We ran HSE06, as a correction to r2SCAN+rVV10 on a (001)-oriented surface of monoclinic ordered Ga₀.₂₅Al₀.₇₅N (space group Pm, no. 6) and found that its E_vac − E_VBM (HSE06) is 6.72 eV and its E_vac − E_CBM (HSE06, most stable face) is 1.57 eV.

When orthorhombic BaZnAl (space group Cmcm, no. 63) is calculated with optB86b-vdW, the crystal density is 4.23 g cm⁻³, the energy relative to competing phases is 52 meV/atom and the DOS at the Fermi level is 0.59 per eV per atom.

We ran r2SCAN on orthorhombic Y₂NiIn₂Sn₄ (space group Cmmm, no. 65) and found that its crystal density is 7.20 g cm⁻³, its energy relative to competing phases is 18 meV/atom, its cohesive energy (E_coh) is 3.90 eV/atom and its DOS at the Fermi level is 0.42 per eV per atom.

When CaNi7O12 (space group Im-3) is calculated with r2SCAN, the formation energy from the elements is -1.25 eV/atom.